Crystal & Case & Theory & Remark & Result \\
\hline
monoclinic HfO$_2$ & $\mathrm{Nb_{Hf}}$-$\mathrm{Si_{Hf}}$ complex, charge -1, spin 1, about C1 symmetry, nucleus: O with 3 Hf at 2.11 to 2.24 Å and 1 Nb at 2.22 Å, 2.22 Å from the atom with the most spin & r2SCAN on HSE06 geometries & in a test radical the isotropic part was over 25% off the all-electron value & isotropic hyperfine parameter a for ¹⁷O -2.60 MHz; anisotropic part b of the ¹⁷O hyperfine interaction (A∥ = a$_{iso}$ + 2b) 1.64 MHz \\
amorphous SiO2 with 4.1 F per nm² & C atom (bonded to 2 H, N and C) of intact adsorbed BuNH2, coverage 0.69 per nm² & PBEsol ΔSCF on r2SCAN+rVV10 geometries & its lab check passed, but had no case like this; one small patch, and a learned potential made the glass; the surface is metastable, as it has a lower form & BE(C 1s) relative to E$_{vac}$ of the surface prior to adsorption (single-line experimental calibration) 292.51 eV \\
F/Ru(10$\bar{1}$0) with 8.7 F atoms nm⁻² adsorbed on the originally clean surface & reaction HF(g) → F(surface) + 1/2 H2(g), 0.92 nm² slab cell & r2SCAN+rVV10 & this method missed its lab check; its electronic state is in doubt; r2SCAN+rVV10's magnetism here may be an artefact & mean differential reaction energy over the range from zero to this coverage -0.58 eV \\